Calculated properties

[r²SCAN] hexagonal Zr3RhPtAuZn3 [P-6]: interband ε2 (3 eV) = 13, interband ε2 (5 eV) = 9.4
[r²SCAN] rhombohedral BaLa2Ag2In2 [R-3m]: interband ε2 (0.5 eV) = 36, interband ε2 (0.75 eV) = 25, interband ε2 (1 eV) = 22, interband ε2 (1.25 eV) = 20, interband ε2 (1.5 eV) = 24, interband ε2 (2 eV) = 18
[r²SCAN] cubic HfTiW4 [F-43m]: interband ε2 (0.5 eV) = 13, interband ε2 (0.75 eV) = 17, interband ε2 (1 eV) = 32, interband ε2 (1.25 eV) = 35, interband ε2 (1.5 eV) = 33, interband ε2 (2 eV) = 35
[r²SCAN] tetragonal WNiRhPt [I-4m2]: interband ε2 (0.5 eV) = 35, interband ε2 (0.75 eV) = 41, interband ε2 (1 eV) = 32, interband ε2 (1.25 eV) = 30, interband ε2 (1.5 eV) = 32, interband ε2 (2 eV) = 36
[r²SCAN] tetragonal Ba2AuZn4Ge3 [P-4m2]: interband ε2 (3 eV) = 16, interband ε2 (5 eV) = 6.8
[r²SCAN] tetragonal Pt5TlSi [P4/mmm]: interband ε2 (0.5 eV) = 46, interband ε2 (0.75 eV) = 28, interband ε2 (1 eV) = 42, interband ε2 (1.25 eV) = 43, interband ε2 (1.5 eV) = 28, interband ε2 (2 eV) = 27
[r²SCAN] hexagonal HfGe [P6_3/mmc]: interband ε2 (0.5 eV) = 44, interband ε2 (0.75 eV) = 41, interband ε2 (1 eV) = 33, interband ε2 (1.25 eV) = 27, interband ε2 (1.5 eV) = 22, interband ε2 (2 eV) = 17
[r²SCAN] monoclinic La2Rh3Cu7 [P2/m]: interband ε2 (0.5 eV) = 46, interband ε2 (0.75 eV) = 39, interband ε2 (1 eV) = 38, interband ε2 (1.25 eV) = 36, interband ε2 (1.5 eV) = 35, interband ε2 (2 eV) = 24
[r²SCAN] tetragonal La2MgNi4Ga3 [P-4m2]: interband ε2 (3 eV) = 9.5, interband ε2 (5 eV) = 5.7
[r²SCAN] orthorhombic MgIn2GaSn2 [Ibam]: interband ε2 (3 eV) = 12, interband ε2 (5 eV) = 2.3
[r²SCAN] tetragonal Ti2W [I4/mmm]: interband ε2 (3 eV) = 17, interband ε2 (5 eV) = 14
[r2SCAN+rVV10] La2ScZrSb4 [P2/m]: interband ε2 (3 eV) = 12, interband ε2 (5 eV) = 8.4
[r²SCAN] hexagonal Sc4SnSiC2 [P-6m2]: interband ε2 (0.5 eV) = 6.7, interband ε2 (0.75 eV) = 3.5, interband ε2 (1 eV) = 4.6, interband ε2 (1.25 eV) = 16, interband ε2 (1.5 eV) = 24, interband ε2 (2 eV) = 18
[r²SCAN] monoclinic Mg4Pd2Sn5 [P2/m]: interband ε2 (3 eV) = 9.2, interband ε2 (5 eV) = 3.7
[r²SCAN] hexagonal ScAgGe [P-62m]: interband ε2 (0.5 eV) = 13, interband ε2 (0.75 eV) = 19, interband ε2 (1 eV) = 28, interband ε2 (1.25 eV) = 28, interband ε2 (1.5 eV) = 23, interband ε2 (2 eV) = 20
[r2SCAN+rVV10] ScZr4Te8 [R-3m]: interband ε2 (0.5 eV) = 8.5, interband ε2 (0.75 eV) = 5.6, interband ε2 (1 eV) = 6.1, interband ε2 (1.25 eV) = 13, interband ε2 (1.5 eV) = 16, interband ε2 (2 eV) = 6.9